{"compound": "Ca2In5Sn5", "space_group": "P-1", "method": "r2SCAN", "mean Bader basin volume (Ca) [Å³]": 15.7, "mean Bader basin volume (In) [Å³]": 27.5, "mean Bader basin volume (Sn) [Å³]": 32.3}
{"compound": "Sr3LaCo2O8", "space_group": "Cm", "method": "r²SCAN+U", "mean Bader basin volume (Sr) [Å³]": 15.8, "mean Bader basin volume (La) [Å³]": 18.0, "mean Bader basin volume (Co) [Å³]": 7.0, "mean Bader basin volume (O) [Å³]": 12.8}
{"compound": "Y3PTe2", "space_group": "C2/m", "method": "r²SCAN+rVV10", "mean Bader basin volume (Y) [Å³]": 16.4, "mean Bader basin volume (P) [Å³]": 32.2, "mean Bader basin volume (Te) [Å³]": 39.7}
{"compound": "Cs2HgPo", "space_group": "Fm-3m", "method": "r²SCAN+rVV10", "mean Bader basin volume (Cs) [Å³]": 38.9, "mean Bader basin volume (Hg) [Å³]": 43.0, "mean Bader basin volume (Po) [Å³]": 60.6}
{"compound": "Li2Cu2US4", "space_group": "C2/m", "method": "r2SCAN", "mean Bader basin volume (Li) [Å³]": 4.3, "mean Bader basin volume (Cu) [Å³]": 13.0, "mean Bader basin volume (U) [Å³]": 19.0, "mean Bader basin volume (S) [Å³]": 28.8}
{"compound": "PbS2O3", "space_group": "Pbca", "method": "r²SCAN+rVV10", "mean Bader basin volume (Pb) [Å³]": 21.7, "mean Bader basin volume (S) [Å³]": 15.9, "mean Bader basin volume (O) [Å³]": 15.0}
{"compound": "InSnVCl6", "space_group": "P312", "method": "r²SCAN+U+rVV10", "mean Bader basin volume (In) [Å³]": 30.8, "mean Bader basin volume (Sn) [Å³]": 22.2, "mean Bader basin volume (V) [Å³]": 9.5, "mean Bader basin volume (Cl) [Å³]": 32.0}
{"compound": "PtSbTe", "space_group": "Pmn2_1", "method": "r²SCAN+rVV10", "mean Bader basin volume (Pt) [Å³]": 22.6, "mean Bader basin volume (Sb) [Å³]": 23.8, "mean Bader basin volume (Te) [Å³]": 27.9}